First-principles data

crystal; space group; system; functional; remark; result
P4mm BaTiO3(001) ferroelectric capacitor with SrO-terminated SrRuO3(001) top and bottom electrodes in short circuit; -; 17 cation planes thick, ending in TiO2, cubic perovskite SrRuO3 strained to fit the film, abrupt single-domain model, planes counted from the interface that the polarization points away from; r2SCAN+rVV10; not checked against measurements; "density of states at the Fermi level in cation plane 1 0.041 per eV per cation; density of states at the Fermi level in cation plane 2 0.0016 per eV per cation; density of states at the Fermi level in cation plane 3 0.0015 per eV per cation; density of states at the Fermi level in cation plane 4 3.5e-05 per eV per cation; density of states at the Fermi level in cation plane 5 7.9e-05 per eV per cation; density of states at the Fermi level in cation plane 6 1.4e-06 per eV per cation"
alpha-quartz SiO2; P3221; vacancy of O next to a vacancy of O, charge +1, spin 1/2, about C1 symmetry, nucleus: Si with 3 O at 1.62 to 1.64 Å and 1 Si at 2.41 Å, 2.41 Å from the atom with the most spin; r2SCAN on HSE06 geometries; this charge is never the stable one; net spin on the atom (in its Voronoi cell) 0.116 electrons
fluorosilicate glass (SiOF) with 7% F (modelled as Si36F8O68); -; reaction Si-F + H2O → Si-OH + HF of one molecule with one Si-F bond, at one 1.58 Å bond picked as typical, with the attacked Si bonded to F at 1.58, O at 1.60, O at 1.60 and O at 1.63 Å, and the leaving F to 1 Si, with the molecule beside it, before it reacts; r2SCAN+rVV10; the glass is a bond-switching model; "distance from the attacked Si to the leaving F 1.59 Å; distance from the attacked Si to the molecule's O 4.00 Å; distance from the molecule's O to the transferred H 0.97 Å; distance from the leaving F to the transferred H 3.33 Å"
Ni(Me-amd) adsorbed on Al/Ni-terminated NiAl(110) precovered with 5.3 Al(CH3) per nm²; -; 0.94 nm² cell, Me-amd: N,N'-dimethylacetamidinate; rev-vdW-DF2; an adsorbed state may be short-lived; "net Bader charge on the adsorbate -2.16 e; work function change on adsorption -0.45 eV; highest harmonic wavenumber of the adsorbate 3063 cm-1"
Si-terminated fluorite CoSi2(111) / C11b MoSi2(110) junction; -; stack given from the bottom up, 4/3 in-plane cell matching, maximum strain 2.2%, parallel close-packed rows; r2SCAN; "an idealized interface; a lower structure may exist"; "interlayer spacing (between the lower CoSi2 and the upper MoSi2) 1.91 Å; shortest Si-Si distance (between the lower CoSi2 and the upper MoSi2) 2.44 Å; shortest Si-Mo distance (between the lower CoSi2 and the upper MoSi2) 2.59 Å; shortest Co-Si distance (between the lower CoSi2 and the upper MoSi2) 2.30 Å; shortest Co-Mo distance (between the lower CoSi2 and the upper MoSi2) 2.85 Å"
the reaction CH2* → CH* + H* on Si-terminated PtSi(011) (axes b < a < c); -; -; RPBE//rev-vdW-DF2; -; activation barrier from the adsorbed reactant 1.83 eV
amorphous In-Ga-Zn oxide (In:Ga:Zn = 1:2:1); -; "O vacancy holding two H (charge +1; as H2; the missing O was bonded to 1 In, 1 Ga and 1 Zn; nearest metals Ga at 2.0 Å, Zn at 2.0 Å, In at 2.9 Å, Ga at 3.1 Å and Ga at 3.2 Å)"; HSE06; "not checked against measurements; a learned potential made the glass"; energy relative to the mean of the two neighbouring charge states (positive if this form is never stable) 1.45 eV
Si–H cleavage of SiHF2-H by F⁻ (in water); -; microsolvated by 3 extra waters, 1 mol/L etchant, associative route; ωB97M-V/C-PCM//B3LYP-D4; "this method missed its lab check; no saddle was found, so a constrained structure stands in for it"; Gibbs energy of the first transition state relative to the separated reactants (Si-F forms, 25 °C) 33.5 kJ/mol
reaction Al(acac)(CH3)2* → Al(acac)(CH3)* + CH3* on Mo(111); -; acac: acetylacetonate; harmonic transition-state theory on optB88-vdW//rev-vdW-DF2; the same calculation in rev-vdW-DF2 missed its lab check on barriers; "log10 of the forward rate constant in s⁻¹ (200 °C) 7.8; log10 of the forward rate constant in s⁻¹ (300 °C) 8.8; log10 of the forward rate constant in s⁻¹ (400 °C) 9.6; log10 of the backward rate constant in s⁻¹ (300 °C, per site at unit coverages) 3.9; log10 of the reaction probability per collision from the gas (300 °C) 0.0"
amorphous indium gallium zinc oxide with an atomic ratio of In:Ga:Zn = 2:1:1; -; "O atom (bonded to 3 In and 1 Ga; 2.92 Å from the defect) at an O vacancy holding one H (charge -1; as H on metal; the missing O was bonded to 2 In and 1 Ga; nearest metals Ga at 1.5 Å, In at 1.7 Å, In at 2.3 Å, Ga at 3.8 Å and In at 3.9 Å)"; r2SCAN; "such values missed their lab check; a learned potential made the glass; metals trap two of the electrons, and in HSE06 such forms are almost never as stable as charge +1"; "quadrupole coupling C_Q of ¹⁷O 1.48 MHz; field-gradient asymmetry η 0.77"
5-atom Mo cluster on bare C54-TiSi2(001); -; lowest-energy structure lying parallel to the surface; r2SCAN+rVV10; "the thin slab distorts; the surface is metastable, as it has a lower form"; "shortest Mo-Mo distance within the cluster 2.43 Å; shortest distance to a surface Si atom 2.37 Å; net Bader charge on the cluster -0.51 e; net Hirshfeld spin moment on the cluster 1.1 μB; adhesion energy against the free cluster frozen in this shape (positive if bound) 15.26 eV"
substitutional S impurity at a lattice site 3.7 Å beneath the (110) surface of Cu; -; -; BEEF-vdW on rescaled rev-vdW-DF2 geometries; the same calculation in rev-vdW-DF2 missed its lab check on pure metals; substitution energy (S taken from gaseous H2S minus H2, Cu returned to solid Cu) 0.76 eV
gas-phase negative ion formation via e⁻ + RuO2Br2 → RuO2Br + Br⁻; -; -; B2GP-PLYP-D3(BJ)//ωB97X-D3(BJ); not checked against measurements; thermochemical threshold energy at 0 K -1.08 eV
a shorted capacitor of wurtzite Al0.67Sc0.33N (0001) between Ru(0001) electrodes; -; 6 cation planes thick, ordered alloy with zigzag chains of the rarer cation, hcp Ru strained to fit the film, abrupt single-domain model; PBEsol on r2SCAN+rVV10 geometries; "the same calculation in r2SCAN+rVV10 missed its lab check; the film is so thin that its interfaces distort its middle; includes any change in the interface's bonding"; change in the electron barrier on polarization switching (pointing away from the electrode minus toward it) -0.49 eV
Si3N4/Si(001); -; "N vacancy (charge -1; 3.3 Å into the amorphous Si3N4 from the interface; nearest its centre are Si at 1.4 Å, Si at 1.6 Å and N at 2.3 Å) in a stack"; PBEsol on HSE06 geometries; "atoms' shifts narrowly missed their lab check; one small model of the interface"; "initial-state Si 2p binding-energy shift caused by the defect (one atom 1.4 Å from the defect's centre) -0.25 eV; initial-state Si 2p binding-energy shift caused by the defect (one atom 1.6 Å from the defect's centre) -0.14 eV; initial-state N 1s binding-energy shift caused by the defect (one atom 2.3 Å from the defect's centre) 0.02 eV; initial-state N 1s binding-energy shift caused by the defect (one atom 2.4 Å from the defect's centre) -1.70 eV; initial-state N 1s binding-energy shift caused by the defect (one atom 2.5 Å from the defect's centre) -0.02 eV; initial-state Si 2p binding-energy shift caused by the defect (one atom 2.5 Å from the defect's centre) -0.98 eV"
α-Al2O3(0001) (initially bare) at a coverage of 2.9 HF/nm²; -; surface area of 1.37 nm² per cell; r2SCAN+rVV10; -; "mean Bader charge before the modification (surface O bonded to 1 H of the added atoms) -1.71 e; mean Bader charge after the modification (surface O bonded to 1 H of the added atoms) -1.52 e; mean length of the intact back bonds to Al before the modification (surface O bonded to 1 H of the added atoms) 1.791 Å; mean length of the intact back bonds to Al after the modification (surface O bonded to 1 H of the added atoms) 1.945 Å"
gaseous [Bi(OSiMe3)3]2; -; -; PBE0-D3(BJ); -; "shortest Bi-O distance (centre to ligand) 2.035 Å; longest Bi-O distance (centre to ligand) 2.648 Å; intrinsic atomic orbital charge on the central Bi 1.54 e; Bader charge on the central Bi 1.95 e; distance between the two central atoms 3.834 Å"
PtZr6Sb2; P-62m; cell and coordinates from the r²SCAN meta-GGA; LAK; -; mean Fermi velocity 3.96 ×10⁵ m/s
amorphous Si3N4 with 4.3 NH2 and 4.3 NH per nm²; -; "reaction N-H* + MoCp2H2 → N-MoH2(C5H5)* + CpH (MoCp2H2 = bis(cyclopentadienyl)dihydridomolybdenum) at a full inhibitor layer of acetylacetone (enol) (bound by Hacac + NH2* → C5H7O2* + NH3; 3.4 per nm²), less one molecule per cell,, 1.16 nm² cell"; r2SCAN+rVV10; "a spectator ligand has slipped on or left its metal; one patch of a glass that a learned potential made; the slab has a lower form"; "Bader charge of the reacting N atom at the transition state -1.59 e; Bader charge of the reacting H atom at the transition state 0.08 e; Bader charge of the reacting Mo atom at the transition state 1.42 e; Bader charge of the reacting C atom at the transition state -0.10 e"
a-InGaZnO4 cooled at a rate of 270 × 10¹² K/s; -; "In atom (bonded to 5 O and 1 H; to 5 O without the defect; 1.88 Å from the defect) at interstitial H (charge -1; as H on metal; nearest metals Zn at 1.6 Å, In at 1.9 Å, Zn at 2.9 Å, In at 3.1 Å and Ga at 3.2 Å)"; HSE06 on r2SCAN geometries; "such values missed their lab check, which had only other elements; a learned potential made the glass; usually not the lowest form at this charge"; quadrupole coupling C_Q of ¹¹⁵In -229 MHz
the aqueous cleavage of the Si-N bond of Si(OH)3-NHSiH3 (a cluster model of silicon nitride) by F⁻; -; 3 further explicit waters, etchant at 1 mol/L, associative path; PBE0-D3(BJ)/SMD//B3LYP-D4; this method missed its lab check; "Gibbs energy of the fourth transition state relative to the separated reactants (Si-N breaks, 25 °C) 50.9 kJ/mol; Gibbs energy of the product complex relative to the separated reactants (25 °C) -7.4 kJ/mol"
hydrogen transfer from adsorbed CH2OH to the Si-terminated (10-11) surface of hexagonal MoSi2 to form adsorbed CHOH; -; -; rev-vdW-DF2; "this method missed its lab check; the surface itself rearranges"; activation barrier from the adsorbed reactant 0.96 eV
surface-bound SiClI2 on IrSi (011) in the b < a < c axis setting, Si-terminated; -; -; rev-vdW-DF2; some starts fell apart, so it may be short-lived; "shortest bond from adsorbate Si to surface Ir 2.27 Å; shortest bond from adsorbate I to surface Si 2.74 Å; Cl-Si bond length within the adsorbate 2.08 Å; longest Si-I bond length within the adsorbate 2.69 Å"
an isolated pair of neutral F and Cl atoms; -; lowest electronic state found, spin-unrestricted; scalar-relativistic ωB97M-V; unlike r2SCAN's; "net number of unpaired spins (0.15 Å apart) 0.00; net number of unpaired spins (0.2 Å apart) 0.00; net number of unpaired spins (0.25 Å apart) 0.00; net number of unpaired spins (0.3 Å apart) 0.00; net number of unpaired spins (0.35 Å apart) 0.00"